First-principles data

Formula  Space group  Functional  Result
C4H7N3O5S  Cc  r²SCAN+rVV10  density-of-states mass of conduction electrons 12 m0; conduction band effective density of states Nc at 300 K 1.1e+21 cm^-3; ΔE to next CB 0.00 eV; effective mass of holes 13 m0; hole density-of-states effective mass 12 m0; VB effective density of states at 300 K 1.1e+21 cm^-3
Sr3(PO4)2  P21/c  r2SCAN  density-of-states mass of conduction electrons 0.56 m0; conduction band effective density of states Nc at 300 K 1e+19 cm^-3; ΔE to next CB 1.21 eV; effective mass of holes 13 m0; hole density-of-states effective mass 17 m0; VB effective density of states at 300 K 1.8e+21 cm^-3
K3Sr2TaO6  C2/m  r2SCAN  density-of-states mass of conduction electrons 0.58 m0; conduction band effective density of states Nc at 300 K 1.1e+19 cm^-3; ΔE to next CB 1.00 eV; effective mass of holes 4.8 m0; hole density-of-states effective mass 16 m0; VB effective density of states at 300 K 1.6e+21 cm^-3
C10H18O3  P-1  r²SCAN+rVV10  density-of-states mass of conduction electrons 6.2 m0; conduction band effective density of states Nc at 300 K 3.9e+20 cm^-3; ΔE to next CB 0.21 eV; effective mass of holes 24 m0; hole density-of-states effective mass 14 m0; VB effective density of states at 300 K 1.4e+21 cm^-3
C4N4Te  P212121  r²SCAN+rVV10  density-of-states mass of conduction electrons 3.8 m0; conduction band effective density of states Nc at 300 K 1.9e+20 cm^-3; ΔE to next CB 0.00 eV; effective mass of holes 3.0 m0; hole density-of-states effective mass 4.2 m0; VB effective density of states at 300 K 2.2e+20 cm^-3
LaAgSe2  Pm  r²SCAN+rVV10  density-of-states mass of conduction electrons 0.46 m0; conduction band effective density of states Nc at 300 K 7.8e+18 cm^-3; ΔE to next CB 1.78 eV; effective mass of holes 0.59 m0; hole density-of-states effective mass 1.1 m0; VB effective density of states at 300 K 2.9e+19 cm^-3
KCuPu2S4  Cmcm  r2SCAN  density-of-states mass of conduction electrons 3.8 m0; conduction band effective density of states Nc at 300 K 1.9e+20 cm^-3; spacing of the two lowest conduction bands in the spin channel of the CBM 0.00 eV; effective mass of holes 2.4 m0; hole density-of-states effective mass 2.4 m0; VB effective density of states at 300 K 9.5e+19 cm^-3
Ba2SrHf2O7  I4/mmm  r2SCAN  density-of-states mass of conduction electrons 1.3 m0; conduction band effective density of states Nc at 300 K 3.7e+19 cm^-3; ΔE to next CB 0.03 eV; effective mass of holes 3.6 m0; hole density-of-states effective mass 7.8 m0; VB effective density of states at 300 K 5.5e+20 cm^-3